compound & symmetry & case & theory & result \\
\hline
K2CdO2 & I4/mmm & - & PBEsol & lowest zone-center optical phonon frequency (negative if imaginary) 80.52 cm⁻¹ \\
CsH2I & Pmmn & - & optB88-vdW & V/N 30 A^3/atom \\
Al$_{3}$P$_{2}$As & P3m1 & - & LDA & harmonic average of the effective mass of holes over crystal directions 0.310 m_0; Hill-averaged shear modulus G$_{H}$ 45.17 GPa; Young's modulus (Voigt–Reuss–Hill average) 115.2 GPa; C11 154.5 GPa; C12 55.50 GPa \\
Bi$_{2}$S$_{2}$Te & C2/m & under uniaxial strain of +1.5% in the [100] direction & rev-vdW-DF2 & strain energy per atom 1.073 meV atom⁻¹; uniaxial stress σ (positive in tension) 0.791 GPa \\